First-principles data

## orthorhombic Gd2ZrO5 (gadolinium zirconium oxide) (Cmcm, #63), (100) slab, top layer Gd2ZrO5, then Gd2ZrO5
r²SCAN results
occupied surface-state energy relative to the VBM: 0.45 eV
half the trace of the surface stress tensor (tensile positive): 1.2 N/m

## trigonal SrCaVF6 (strontium calcium vanadium fluoride) (P-31c, #163), (10-12) slab, top layer 2 F, then F
r2SCAN+U results
occupied surface-state energy relative to the VBM: 0.29 eV
half the trace of the surface stress tensor (tensile positive): 0.5 N/m

## C16H20CoN14S2 (P-1), (111) surface, ending in S (out of HNS) over CH, HN (out of HNS) and CH2
r2SCAN+rVV10 results
occupied surface-state energy relative to the VBM: 0.18 eV
half the trace of the surface stress tensor (tensile positive): 0.0 N/m

## spodumene (LiAlSi2O6), (110) slab, top layer O, then AlO
r²SCAN results
occupied surface-state energy relative to the VBM: 0.34 eV
surface LUMO depth below the bulk conduction band minimum: 0.36 eV
half the trace of the surface stress tensor (tensile positive): 2.6 N/m

## SrNiF6 (R-3m), (01-12) surface, ending in F over 2 F
r2SCAN+U results
occupied surface-state energy relative to the VBM: 0.61 eV
surface LUMO depth below the bulk conduction band minimum: 0.18 eV
half the trace of the surface stress tensor (tensile positive): 1.3 N/m

## Sr(H2PO2)2 (C2/c), (001) surface, ending in HO over O
r2SCAN+rVV10 results
occupied surface-state energy relative to the VBM: 0.21 eV
half the trace of the surface stress tensor (tensile positive): 0.4 N/m

## BaCF (C2/m), (111) surface, ending in F over Ba
r²SCAN results
occupied surface-state energy relative to the VBM: 0.30 eV
half the trace of the surface stress tensor (tensile positive): 0.7 N/m

## alpha-CsCl (Pm-3m), (321) surface, ending in half a plane of CsCl over CsCl
r2SCAN+rVV10 results
occupied surface-state energy relative to the VBM: 0.16 eV
half the trace of the surface stress tensor (tensile positive): 0.2 N/m

## (001) monoclinic AgVOF4 surface (P2_1/c, #14), top layer F, then O
r²SCAN results
occupied surface-state energy relative to the VBM: 0.16 eV
half the trace of the surface stress tensor (tensile positive): -0.1 N/m

## (11-20) rhombohedral BaB2O4 surface (R3c, #161), top layer O, then O and 2 Ba
r²SCAN results
occupied surface-state energy relative to the VBM: 0.40 eV
surface LUMO depth below the bulk conduction band minimum: 0.42 eV
half the trace of the surface stress tensor (tensile positive): 0.6 N/m

## rhombohedral Ca2Ti7O16 (calcium titanium oxide) (R-3, #148), (02-21) slab, top layer O, then 3 O and Ti
r²SCAN results
occupied surface-state energy relative to the VBM: 0.17 eV
half the trace of the surface stress tensor (tensile positive): 1.0 N/m

## (001) triclinic CaCO3 surface (P-1, #2), top layer O, then CaC
r²SCAN results
occupied surface-state energy relative to the VBM: 0.23 eV
half the trace of the surface stress tensor (tensile positive): 1.0 N/m

## rhombohedral Al2S3 (aluminum sulfide) (R-3c, #167), (10-11) slab, top layer S, then Al, S and Al
r²SCAN results
occupied surface-state energy relative to the VBM: 0.56 eV
half the trace of the surface stress tensor (tensile positive): 1.3 N/m

## monoclinic Ga2VMoO6 (gallium vanadium molybdenum oxide) (C2/c, #15), (110) slab, top layer O, then V
r2SCAN+U results
occupied surface-state energy relative to the VBM: 0.82 eV
half the trace of the surface stress tensor (tensile positive): -0.4 N/m

## HgCdO2 (C2/m), (100) surface, ending in O over HgCd
r²SCAN results
occupied surface-state energy relative to the VBM: 0.38 eV
half the trace of the surface stress tensor (tensile positive): -0.2 N/m

## orthorhombic Na5VO5 (sodium vanadium oxide) (Pbcm, #57), (111) slab, top layer a half-occupied layer of Na4O2, then 2 Na
r²SCAN results
occupied surface-state energy relative to the VBM: 0.28 eV
surface LUMO depth below the bulk conduction band minimum: 0.15 eV
half the trace of the surface stress tensor (tensile positive): 0.0 N/m